Relaxed structures from a DFT study of Ir on Si's site at the 90° Shockley partial in Si (Fd-3m)

They can include metastable forms and reference structures, such as a clean host or a free molecule. Learned potentials proposed many of the starting structures, and made any amorphous part.

The defect in the dipole's cell (IrSi575, charge -1), relaxed in r2SCAN:
576
Lattice="18.8433 -18.9121 -0.0004 21.0148 18.9121 -0.0003 0 0 15.3992" pbc="T T T"
Si 16.453 -12.992 0.046
Si 23.084 -12.986 0.046
Si 18.669 -12.202 0.04
Si 25.256 -12.148 0.04
Si 11.933 -9.846 0.031
Si 18.641 -9.841 0
Si 14.17 -9.045 -0.001
Si 9.704 -5.788 0.047
Si 30.726 5.801 0.038
Si 32.953 6.669 0.046
Si 26.258 9.044 0.004
Si 21.786 9.849 -0.001
Si 28.494 9.854 0.033
Si 15.161 12.173 0.031
Si 21.751 12.21 0.037
Si 17.335 13.003 0.036
Si 23.967 12.996 0.048
Si 21.005 -16.15 0.1
Si 16.546 -15.353 0.087
Si 7.474 -6.658 0.052
Si 9.694 -3.371 0.069
Si 31.82 -2.905 0.053
Si 5.064 -2.748 0.108
Si 35.348 2.751 0.097
Si 8.646 2.9 0.129
Si 30.738 3.394 0.054
Si 4.338 3.572 0.102
Si 17.233 15.356 0.086
Si 23.867 15.357 0.09
Si 19.41 16.163 0.095
Si 37.917 -0.394 0.188
Si 2.475 0.404 0.189
Si 35.644 0.389 0.242
Si 31.35 -0.633 0.252
Si 4.733 -0.392 0.259
Si 9.088 0.621 0.533
Si 11.358 0.631 1.425
Ir 29.406 -0.385 1.629
Si 15.748 -0.394 1.694
Si 24.71 0.381 1.712
Si 13.15 -3.473 1.825
Si 19.907 -3.539 1.832
Si 26.537 -3.487 1.834
Si 15.451 -2.74 1.821
Si 22.144 -2.735 1.825
Si 28.724 -2.59 1.806
Si 22.436 -0.386 1.761
Si 18.012 0.394 1.758
Si 18.289 2.744 1.819
Si 24.988 2.73 1.83
Si 11.775 2.913 1.785
Si 20.526 3.547 1.833
Si 27.293 3.452 1.847
Si 13.99 3.6 1.804
Si 14.051 5.939 1.844
Si 15.292 -9.842 1.929
Si 21.96 -9.827 1.92
Si 28.518 -9.79 1.868
Si 17.524 -9.056 1.918
Si 24.158 -9.006 1.911
Si 30.722 -6.77 1.859
Si 17.561 -6.692 1.877
Si 24.2 -6.652 1.875
Si 13.085 -5.854 1.88
Si 19.794 -5.899 1.87
Si 26.411 -5.848 1.857
Si 27.345 5.837 1.891
Si 20.633 5.906 1.87
Si 16.259 6.705 1.866
Si 22.868 6.695 1.881
Si 9.684 6.805 1.862
Si 16.279 9.049 1.904
Si 22.899 9.059 1.918
Si 11.898 9.824 1.866
Si 25.132 9.84 1.932
Si 18.475 9.855 1.915
Si 17.69 -16.141 2.018
Si 19.889 -15.346 2.016
Si 13.081 -13.027 1.977
Si 19.789 -12.988 1.97
Si 15.31 -12.216 1.965
Si 21.988 -12.186 1.964
Si 10.813 -9.027 1.958
Si 10.827 -6.622 1.96
Si 32.9 -5.97 1.957
Si 6.317 -5.888 1.982
Si 32.831 -3.639 2.016
Si 6.243 -3.514 2.019
Si 34.964 -2.762 2.018
Si 8.464 -2.648 2.03
Si 31.928 2.65 2.009
Si 5.437 2.77 2.037
Si 34.16 3.509 2.008
Si 7.565 3.664 2.042
Si 7.507 5.996 1.97
Si 29.597 6.622 1.956
Si 29.609 9.028 1.958
Si 18.436 12.21 1.956
Si 25.106 12.213 1.967
Si 20.635 13.003 1.966
Si 20.528 15.359 2.011
Si 22.726 16.151 2.021
Si 1.401 -0.4 2.105
Si 39.004 0.409 2.097
Si 34.499 -0.432 2.16
Si 5.802 0.423 2.208
Si 32.146 0.285 2.266
Si 8.083 -0.31 2.392
Si 12.375 -0.303 3.42
Si 27.99 0.193 3.438
Si 14.67 0.407 3.593
Si 29.618 -3.694 3.711
Si 25.415 -2.737 3.735
Si 12.025 -2.645 3.742
Si 19.09 -0.4 3.689
Si 25.708 -0.396 3.664
Si 21.348 0.404 3.693
Si 14.998 2.751 3.721
Si 17.222 3.539 3.747
Si 10.773 3.762 3.736
Si 18.637 -9.844 3.848
Si 25.228 -9.815 3.839
Si 14.165 -9.051 3.849
Si 20.852 -9.048 3.839
Si 27.423 -9.035 3.794
Si 14.197 -6.669 3.809
Si 20.885 -6.691 3.8
Si 27.428 -6.713 3.778
Si 29.635 -6.009 3.766
Si 16.452 -5.902 3.797
Si 23.098 -5.885 3.792
Si 16.554 -3.538 3.753
Si 23.202 -3.534 3.756
Si 18.817 -2.751 3.753
Si 28.377 2.573 3.761
Si 21.615 2.756 3.754
Si 23.879 3.537 3.757
Si 17.325 5.895 3.786
Si 23.975 5.901 3.8
Si 10.778 6.068 3.774
Si 12.997 6.747 3.773
Si 19.54 6.698 3.798
Si 26.231 6.665 3.814
Si 12.997 9.069 3.79
Si 19.57 9.057 3.835
Si 15.195 9.841 3.832
Si 21.786 9.849 3.847
Si 21.004 -16.151 3.949
Si 16.541 -15.355 3.934
Si 16.45 -12.994 3.894
Si 23.083 -12.987 3.895
Si 18.666 -12.204 3.888
Si 25.255 -12.15 3.887
Si 11.926 -9.856 3.881
Si 7.474 -6.658 3.901
Si 9.705 -5.788 3.897
Si 9.695 -3.371 3.918
Si 35.341 2.751 3.941
Si 30.697 3.359 3.906
Si 30.708 5.779 3.892
Si 32.939 6.655 3.897
Si 26.257 9.048 3.852
Si 28.494 9.854 3.882
Si 15.159 12.175 3.873
Si 21.751 12.21 3.885
Si 17.333 13.006 3.884
Si 23.967 12.996 3.896
Si 17.23 15.36 3.934
Si 23.868 15.357 3.938
Si 19.408 16.163 3.939
Si 31.754 -2.872 3.964
Si 5.064 -2.748 3.956
Si 37.904 -0.394 4.01
Si 2.474 0.403 4.036
Si 35.623 0.388 4.047
Si 8.647 2.9 3.979
Si 4.337 3.571 3.95
Si 4.733 -0.392 4.107
Si 31.205 -0.609 4.32
Si 9.091 0.621 4.383
Si 11.361 0.631 5.275
Si 28.974 -0.61 5.351
Si 15.746 -0.394 5.544
Si 22.394 -0.384 5.633
Si 18.01 0.394 5.608
Si 24.641 0.407 5.59
Si 11.776 2.913 5.635
Si 28.52 -9.788 5.715
Si 30.73 -6.765 5.7
Si 17.56 -6.691 5.727
Si 24.163 -6.693 5.722
Si 13.084 -5.854 5.73
Si 19.793 -5.9 5.721
Si 26.366 -5.921 5.701
Si 26.424 -3.585 5.667
Si 13.149 -3.473 5.675
Si 19.901 -3.54 5.685
Si 28.638 -2.903 5.653
Si 15.45 -2.74 5.672
Si 22.136 -2.735 5.678
Si 18.288 2.743 5.668
Si 24.965 2.748 5.689
Si 20.525 3.547 5.682
Si 27.271 3.462 5.683
Si 13.991 3.599 5.654
Si 27.336 5.847 5.736
Si 14.052 5.938 5.693
Si 20.632 5.907 5.719
Si 16.26 6.704 5.715
Si 22.867 6.695 5.729
Si 9.686 6.806 5.711
Si 11.901 9.827 5.71
Si 13.086 -13.02 5.826
Si 19.783 -12.995 5.819
Si 15.313 -12.211 5.814
Si 21.98 -12.198 5.813
Si 15.293 -9.84 5.778
Si 21.945 -9.844 5.769
Si 17.525 -9.055 5.768
Si 10.812 -9.029 5.807
Si 24.141 -9.036 5.76
Si 10.826 -6.622 5.81
Si 32.912 -5.971 5.804
Si 6.317 -5.888 5.83
Si 7.508 5.998 5.818
Si 29.592 6.621 5.806
Si 16.279 9.049 5.751
Si 29.608 9.028 5.808
Si 22.899 9.059 5.767
Si 25.131 9.843 5.78
Si 18.476 9.854 5.764
Si 18.436 12.21 5.802
Si 25.106 12.215 5.815
Si 20.635 13.003 5.814
Si 17.686 -16.145 5.864
Si 19.884 -15.351 5.864
Si 32.848 -3.638 5.866
Si 6.244 -3.515 5.868
Si 34.978 -2.754 5.87
Si 8.465 -2.648 5.879
Si 1.393 -0.401 5.947
Si 38.99 0.404 5.931
Si 31.944 2.66 5.859
Si 5.438 2.771 5.885
Si 34.168 3.519 5.857
Si 7.566 3.665 5.89
Si 20.528 15.36 5.856
Si 22.726 16.151 5.868
Si 34.585 -0.409 6.017
Si 5.805 0.423 6.055
Si 8.085 -0.31 6.24
Si 32.295 0.316 6.155
Si 12.376 -0.302 7.272
Si 28.016 0.308 7.336
Si 14.673 0.408 7.447
Si 19.075 -0.399 7.549
Si 25.73 -0.395 7.482
Si 27.421 -9.046 7.645
Si 27.423 -6.727 7.628
Si 29.644 -6.054 7.627
Si 16.452 -5.902 7.648
Si 23.098 -5.886 7.643
Si 29.645 -3.753 7.592
Si 16.552 -3.538 7.604
Si 23.201 -3.529 7.608
Si 18.814 -2.751 7.606
Si 25.421 -2.741 7.587
Si 12.026 -2.645 7.592
Si 21.325 0.409 7.56
Si 28.386 2.651 7.61
Si 14.998 2.753 7.573
Si 21.606 2.76 7.609
Si 17.223 3.537 7.597
Si 23.868 3.549 7.617
Si 10.772 3.762 7.585
Si 17.326 5.893 7.634
Si 10.778 6.068 7.624
Si 12.997 6.748 7.62
Si 19.541 6.696 7.649
Si 12.998 9.07 7.637
Si 16.453 -12.99 7.744
Si 23.081 -12.991 7.744
Si 18.668 -12.202 7.738
Si 25.254 -12.156 7.738
Si 11.928 -9.851 7.731
Si 18.638 -9.842 7.698
Si 25.225 -9.823 7.69
Si 14.167 -9.049 7.699
Si 20.852 -9.048 7.69
Si 14.198 -6.668 7.659
Si 20.885 -6.689 7.651
Si 9.705 -5.788 7.747
Si 30.714 5.791 7.743
Si 23.969 5.91 7.655
Si 26.226 6.671 7.665
Si 32.945 6.661 7.746
Si 19.571 9.056 7.684
Si 26.254 9.052 7.702
Si 15.198 9.837 7.679
Si 21.787 9.847 7.697
Si 28.493 9.856 7.732
Si 15.166 12.171 7.72
Si 21.753 12.208 7.733
Si 17.339 13.003 7.733
Si 23.969 12.994 7.746
Si 21.003 -16.152 7.796
Si 16.549 -15.35 7.783
Si 7.474 -6.657 7.751
Si 9.695 -3.371 7.768
Si 31.772 -2.886 7.807
Si 5.065 -2.748 7.804
Si 35.351 2.757 7.792
Si 8.646 2.9 7.828
Si 30.721 3.375 7.758
Si 4.337 3.568 7.799
Si 17.24 15.357 7.782
Si 23.87 15.356 7.786
Si 19.416 16.162 7.79
Si 37.932 -0.393 7.869
Si 2.475 0.402 7.876
Si 35.67 0.399 7.917
Si 4.734 -0.392 7.951
Si 31.318 -0.605 8.173
Si 9.087 0.621 8.233
Si 11.358 0.631 9.125
Si 29.07 -0.618 9.155
Si 15.747 -0.394 9.4
Si 24.671 0.404 9.43
Si 26.436 -3.582 9.517
Si 13.15 -3.472 9.526
Si 19.903 -3.54 9.536
Si 28.654 -2.901 9.496
Si 15.451 -2.74 9.524
Si 22.139 -2.734 9.53
Si 22.412 -0.384 9.476
Si 18.011 0.395 9.471
Si 18.287 2.745 9.523
Si 24.973 2.75 9.534
Si 11.774 2.914 9.485
Si 20.525 3.548 9.54
Si 27.273 3.484 9.542
Si 13.989 3.602 9.505
Si 14.05 5.943 9.544
Si 15.294 -9.838 9.628
Si 21.948 -9.842 9.619
Si 28.52 -9.794 9.568
Si 17.526 -9.053 9.618
Si 24.144 -9.034 9.61
Si 30.738 -6.786 9.563
Si 17.561 -6.69 9.578
Si 24.167 -6.69 9.572
Si 13.086 -5.853 9.58
Si 19.794 -5.899 9.572
Si 26.373 -5.92 9.55
Si 20.632 5.908 9.573
Si 27.337 5.862 9.588
Si 16.26 6.7 9.563
Si 22.866 6.697 9.586
Si 9.685 6.802 9.562
Si 16.282 9.043 9.597
Si 22.898 9.061 9.621
Si 11.904 9.812 9.567
Si 25.132 9.839 9.635
Si 18.478 9.852 9.613
Si 17.693 -16.141 9.714
Si 19.89 -15.348 9.714
Si 13.09 -13.017 9.676
Si 19.786 -12.992 9.669
Si 15.317 -12.209 9.664
Si 21.983 -12.196 9.663
Si 10.814 -9.025 9.657
Si 10.827 -6.62 9.66
Si 32.918 -5.983 9.652
Si 6.316 -5.887 9.681
Si 32.86 -3.651 9.713
Si 6.241 -3.514 9.719
Si 34.989 -2.759 9.717
Si 8.463 -2.648 9.729
Si 31.957 2.655 9.712
Si 5.434 2.769 9.736
Si 34.177 3.522 9.707
Si 7.564 3.662 9.741
Si 7.506 5.994 9.669
Si 29.595 6.628 9.657
Si 29.609 9.033 9.658
Si 18.441 12.206 9.651
Si 25.105 12.213 9.668
Si 20.639 13 9.663
Si 20.537 15.357 9.705
Si 22.733 16.15 9.717
Si 1.413 -0.4 9.796
Si 39.023 0.411 9.781
Si 34.621 -0.411 9.872
Si 5.797 0.421 9.906
Si 32.338 0.312 10.031
Si 8.08 -0.309 10.091
Si 12.372 -0.302 11.121
Si 28.069 0.311 11.147
Si 25.773 -0.393 11.319
Si 14.666 0.409 11.296
Si 29.656 -3.741 11.446
Si 25.438 -2.736 11.439
Si 12.024 -2.645 11.442
Si 19.099 -0.399 11.403
Si 21.363 0.404 11.419
Si 14.996 2.753 11.422
Si 17.22 3.541 11.449
Si 10.771 3.762 11.437
Si 18.641 -9.839 11.548
Si 25.227 -9.821 11.54
Si 14.17 -9.046 11.549
Si 20.856 -9.045 11.54
Si 27.423 -9.044 11.495
Si 14.2 -6.665 11.51
Si 20.89 -6.686 11.501
Si 27.428 -6.724 11.48
Si 29.647 -6.045 11.478
Si 16.456 -5.9 11.499
Si 23.104 -5.881 11.493
Si 16.557 -3.536 11.456
Si 23.213 -3.524 11.457
Si 18.82 -2.749 11.459
Si 28.402 2.652 11.452
Si 21.617 2.757 11.462
Si 23.882 3.539 11.472
Si 17.323 5.897 11.487
Si 23.975 5.903 11.507
Si 10.777 6.068 11.476
Si 12.995 6.75 11.477
Si 19.539 6.699 11.5
Si 26.233 6.66 11.527
Si 12.997 9.072 11.499
Si 19.57 9.058 11.536
Si 15.201 9.826 11.526
Si 21.786 9.85 11.55
Si 21.003 -16.152 11.649
Si 16.556 -15.346 11.633
Si 16.458 -12.986 11.594
Si 23.082 -12.99 11.595
Si 18.673 -12.199 11.588
Si 25.254 -12.155 11.588
Si 11.931 -9.848 11.581
Si 7.473 -6.656 11.601
Si 9.704 -5.787 11.597
Si 9.693 -3.37 11.618
Si 31.79 -2.892 11.65
Si 35.362 2.761 11.641
Si 30.732 3.382 11.605
Si 30.719 5.796 11.591
Si 32.95 6.665 11.596
Si 26.257 9.045 11.559
Si 28.494 9.856 11.583
Si 15.174 12.155 11.565
Si 21.751 12.211 11.587
Si 17.344 12.998 11.581
Si 23.967 12.996 11.598
Si 17.252 15.35 11.627
Si 23.867 15.357 11.639
Si 19.425 16.16 11.635
Si 5.063 -2.748 11.657
Si 37.965 -0.392 11.71
Si 2.47 0.402 11.738
Si 8.645 2.9 11.679
Si 4.336 3.569 11.651
Si 4.73 -0.392 11.809
Si 35.722 0.408 11.754
Si 31.341 -0.611 12.016
Si 9.086 0.621 12.083
Si 29.095 -0.59 13.002
Si 11.357 0.63 12.975
Si 15.745 -0.393 13.244
Si 28.671 -2.878 13.347
Si 22.467 -0.387 13.336
Si 18.009 0.395 13.312
Si 24.756 0.387 13.306
Si 11.774 2.913 13.335
Si 28.519 -9.786 13.421
Si 30.727 -6.757 13.428
Si 17.567 -6.687 13.429
Si 24.173 -6.685 13.422
Si 13.085 -5.853 13.43
Si 19.801 -5.895 13.423
Si 26.378 -5.91 13.4
Si 26.454 -3.572 13.372
Si 13.149 -3.472 13.375
Si 19.915 -3.536 13.386
Si 15.45 -2.739 13.372
Si 22.156 -2.732 13.384
Si 18.288 2.745 13.37
Si 24.992 2.736 13.39
Si 27.298 3.439 13.411
Si 20.526 3.548 13.387
Si 13.989 3.6 13.355
Si 27.35 5.832 13.449
Si 14.051 5.939 13.395
Si 20.632 5.908 13.421
Si 16.258 6.705 13.417
Si 22.867 6.696 13.434
Si 9.685 6.808 13.414
Si 11.898 9.834 13.424
Si 13.097 -13.011 13.525
Si 19.785 -12.992 13.52
Si 15.322 -12.204 13.513
Si 21.983 -12.195 13.514
Si 15.299 -9.834 13.479
Si 21.95 -9.84 13.47
Si 17.53 -9.05 13.469
Si 10.814 -9.026 13.507
Si 24.146 -9.03 13.461
Si 10.827 -6.621 13.509
Si 32.927 -6.003 13.491
Si 6.316 -5.887 13.532
Si 32.883 -3.684 13.542
Si 7.507 5.998 13.52
Si 29.599 6.627 13.507
Si 16.279 9.049 13.455
Si 29.609 9.031 13.507
Si 22.898 9.06 13.47
Si 25.131 9.841 13.485
Si 18.476 9.854 13.466
Si 18.437 12.208 13.506
Si 25.105 12.214 13.518
Si 20.635 13.004 13.517
Si 17.689 -16.143 13.569
Si 19.887 -15.349 13.566
Si 6.242 -3.514 13.57
Si 34.998 -2.765 13.555
Si 8.463 -2.648 13.579
Si 31.97 2.668 13.556
Si 5.436 2.771 13.587
Si 34.185 3.53 13.556
Si 7.565 3.666 13.592
Si 20.529 15.36 13.562
Si 22.727 16.152 13.572
Si 1.398 -0.4 13.659
Si 34.67 -0.411 13.684
Si 38.999 0.406 13.653
Si 32.426 0.336 13.815
Si 5.8 0.423 13.757
Si 8.082 -0.31 13.941
Si 12.373 -0.302 14.97
Si 28.275 0.199 15.138
Si 14.668 0.407 15.144
Si 19.092 -0.399 15.24
Si 25.886 -0.417 15.203
Si 21.352 0.404 15.247
Si 27.424 -9.028 15.348
Si 27.43 -6.704 15.335
Si 29.632 -5.985 15.341
Si 16.455 -5.899 15.347
Si 23.111 -5.879 15.345
Si 29.645 -3.662 15.334
Si 16.556 -3.536 15.302
Si 23.226 -3.525 15.31
Si 18.818 -2.749 15.303
Si 25.454 -2.738 15.301
Si 12.024 -2.645 15.292
Si 28.446 2.609 15.34
Si 14.997 2.752 15.271
Si 21.617 2.756 15.306
Si 17.221 3.539 15.297
Si 23.882 3.537 15.316
Si 10.771 3.762 15.286
Si 17.324 5.896 15.336
Si 10.778 6.068 15.325
Si 12.996 6.748 15.323
Si 19.54 6.699 15.349
Si 12.997 9.07 15.344
Si 25.23 -9.812 15.391
Si 20.856 -9.044 15.391
Si 14.2 -6.665 15.359
Si 20.895 -6.686 15.353
Si 23.976 5.901 15.353
Si 26.233 6.659 15.37
Si 19.57 9.058 15.386
Si 15.196 9.839 15.385
